DFT results

| crystal | symmetry | case | method | result |
|---|---|---|---|---|
| BeW6O12 | R3, No. 146 | temperature: 300 | Boltzmann equation in r2SCAN | average lattice thermal conductivity at 300 K from the Boltzmann transport equation with r2SCAN 17.72 W/(m·K); worst-direction phonon thermal conductivity kph at 300 K (Boltzmann transport, r2SCAN) 16.85 W/(m·K); lattice thermal conductivity anisotropy ratio κ_max/κ_min at 300 K (BTE, r2SCAN) 1.15; mean relative spectral width of the phonon modes at 300 K from Boltzmann transport theory at the r²SCAN level 0.92 %; relative coherence contribution to the lattice thermal conductivity at 300 K (BTE, r2SCAN) 0.96 % |
| Be4GeTe5 | P3m1 | temperature: 300 | Boltzmann equation in r2SCAN+rVV10 | average lattice thermal conductivity at 300 K from the Boltzmann transport equation with r2SCAN 9.13 W/(m·K); lattice thermal conductivity along the least conductive direction at 300 K (dispersion-corrected r2SCAN) 2.20 W/(m·K); lattice thermal conductivity anisotropy κ_max/κ_min at 300 K (dispersion-corrected r2SCAN) 5.7; mean relative phonon linewidth at 300 K (dispersion-corrected r2SCAN) 0.6 %; relative coherence contribution to the lattice thermal conductivity at 300 K (BTE, r2SCAN) 1.91 % |